* KAuH3 in #139: r²SCAN formation energy -0.24 eV per atom
* Ti2Br in R-3m: HSE06+D3 formation energy -0.28 eV per atom
* EuOBr in #129: r2SCAN+rVV10 formation energy -2.75 eV per atom
* Re5RuB2 in Cm: r²SCAN formation energy -0.21 eV per atom